Computed values

compound & space group & functional & result \\
\hline
MgRuGe & I4mm & r²SCAN & mean Mg Bader volume 5.4 Å3; mean Ru Bader volume 22.0 Å3; mean Ge Bader volume 18.1 Å3 \\
Er₆Zn₂₃ & Fm-3m & r²SCAN & mean Er Bader volume 18.1 Å3; mean Zn Bader volume 16.3 Å3 \\